{"formula": "KGd3S5", "sg": "C2/m, #12", "xc": "DFT-PBE", "average volume per atom [Å3/atom]": 28.2}